Calculated properties

Formula, Space group, Case, Theory, Result
InGa₂B₂Sb₅(112̄0), #160, film thickness 6.1 Å, r2SCAN, avg. NN distance rNN 2.345 Å; slab thickness between the outermost nuclei 5.003 Å; shortest interatomic distance d_min 1.730 Å
HgPb₂Br₄(110), #12, film thickness 12.7 Å, r2SCAN, avg. NN distance rNN 2.949 Å; slab thickness between the outermost nuclei 11.67 Å; shortest interatomic distance d_min 2.826 Å
TiPdZn₂(110), #216, film thickness 4.3 Å, r2SCAN, avg. NN distance rNN 2.633 Å; slab thickness between the outermost nuclei 3.013 Å; shortest interatomic distance d_min 2.562 Å
RhNiAl₂, -, "slab cut parallel to the (110) plane, ~12 Å thick, outermost Al replaced by Ti", PBEsol, avg. NN distance rNN 2.503 Å; z_max − z_min of the atomic positions 10.64 Å; dNN between a substituted site and the rest of the film 2.548 Å
Sc2Cu2In, P4/mbm, "(100) surface, 3.6 Å film", r2SCAN, avg. NN distance rNN 2.639 Å; slab thickness between the outermost nuclei 1.971 Å; shortest interatomic distance d_min 2.601 Å
LaFeSi₃(100), #107, film thickness 6.2 Å, r2SCAN, avg. NN distance rNN 2.437 Å; slab thickness between the outermost nuclei 4.170 Å; shortest interatomic distance d_min 2.220 Å
WIr₂Ga(110), #123, film thickness 4.0 Å, r2SCAN, avg. NN distance rNN 2.586 Å; slab thickness between the outermost nuclei 2.504 Å; shortest interatomic distance d_min 2.559 Å
Sc₂ZrPd(110), #123, film thickness 9.3 Å, r2SCAN, avg. NN distance rNN 2.818 Å; slab thickness between the outermost nuclei 6.910 Å; shortest interatomic distance d_min 2.712 Å
Sb6S4Te5, Cm, "sheet, 1 layer", r2SCAN+D3(BJ), avg. NN distance rNN 2.781 Å; z_max − z_min of the atomic positions 7.371 Å; length of lattice vector a 4.106 Å; b 21.26 Å
LaYRuCu(110), #216, film thickness 7.3 Å, r2SCAN, avg. NN distance rNN 2.871 Å; slab thickness between the outermost nuclei 5.309 Å; shortest interatomic distance d_min 2.664 Å
hcp Ni, P63/mmc, "(11-20) surface, 3.7 Å film", PBEsol, avg. NN distance rNN 2.304 Å; slab thickness between the outermost nuclei 2.263 Å; shortest interatomic distance d_min 2.263 Å
Sb₂OS₂ (antimony oxysulfide), #36, "(110) surface, film thickness 7.4 Å", PBEsol, avg. NN distance rNN 2.173 Å; slab thickness between the outermost nuclei 8.072 Å; shortest interatomic distance d_min 1.961 Å